DFT results

Within HSE, Ag5IF4 (space group C2/m) is found to have a theoretical band gap of 1.18 eV.